First-principles data

| Compound | Symmetry | Case | Method | Remark | Result |
|---|---|---|---|---|---|
| amorphous In-Ga mixed oxide with a molar In-to-Ga ratio of 3:1 | - | In atom (bonded to 6 O at 2.18 to 2.39 Å), defect-free, quenched sample 5 | HSE06 on r²SCAN geometries | such values missed their lab check, which had only other elements; a learned potential made the glass | ¹¹⁵In C_Q 188 MHz |
| scandium trialuminide | Pm-3m | vacancy-assisted Os migration, on Al's site, paired with a vacancy of Al | PBEsol on r²SCAN geometries | not checked against measurements; activation energies built on it missed their lab check | activation energy for migration in three dimensions 2.33 eV; maximum saddle-point energy of the dopant-moving jumps, with the lowest dopant–vacancy pair as zero 2.33 eV |
| bare Si(100) showing the p(2×2) buckled-dimer structure | - | reaction HfCp(NMe2)3 → Hf(C5H5)(NMe2)2* + NMe2* (dissociative adsorption), 1.18 nm² cell | r²SCAN+rVV10 | - | change in the pre-reaction adsorption energy on including ZPE 0.08 eV |
| F on O's site in amorphous InGaZnO4 of low density (5.24 g/cm³) | - | at an O site originally bonded to Ga at 1.86 Å, Ga at 1.90 Å, Zn at 2.03 Å, Zn at 2.27 Å | HISS | a learned potential made the glass; not checked against measurements; one site in one model; includes a lasting rearrangement of the glass | Fermi level, counted upwards from the conduction band minimum, at which the ion takes two electrons and parts into a neutral O vacancy and a distant ion (charge +1) 0.34 eV |
| Sc in place of Al at the Al3Sc(111)/AlN(000-1) (wurtzite, N-terminated) coincidence interface | - | most stable site, one antisite atom per 1.16 nm², matched at 4:13 surface cells, rotated by 13.9°, AlN strained by 3.2% and 3.2% | r2SCAN | an idealized interface, with no sites tried inside the AlN | shortest Sc-N bond length at the antisite atom 2.11 Å; shortest Sc-Al bond length at the antisite atom 2.76 Å; Bader charge of the antisite Sc atom 1.35 e; Hirshfeld magnetic moment of the Sc antisite 0.00 μ_B; Voronoi volume of the Sc antisite 19.9 Å^3 |
| CH2CH2I* + O* -> CH2ICH* + OH* on W (110) | - | - | harmonic transition-state theory on RPBE//rev-vdW-DF2 | the path's real top is probably higher; only an estimate, as no saddle converged | log10 of the forward rate coefficient in s⁻¹ per surface site at 200 °C, for unit coverages of the reactants 2.4; log10 of the forward rate coefficient in s⁻¹ per surface site at 300 °C, for unit coverages of the reactants 4.4; log10 of the forward rate coefficient in s⁻¹ per surface site at 400 °C, for unit coverages of the reactants 5.8 |
| intermediate in the aqueous cleavage of the Sn-O bond of Sn(OH)3-OIn(OH)2(H2O) (a cluster model of an oxide of In, Ga, Zn or Sn, such as IGZO or ITO) by H2O2 (keeping its O-O bond) | - | 3 further explicit waters, etchant at 1 mol/L, a path on which the metal first binds the new group; at this point: with the bond whole and a new group other than water on the metal | B3LYP-D4/C-PCM | - | Sn-O bond distance (bond to the leaving group) 2.146 Å |
| gas-phase ion-pair formation e⁻ + SiF3(hmds) → SiF3⁻ + hmds⁺ (rearranged) + e⁻ | - | hmds: bis(trimethylsilyl)amido | B2GP-PLYP-D3(BJ)//ωB97X-D3(BJ) | not checked against measurements | 0 K thermochemical threshold energy 8.63 eV |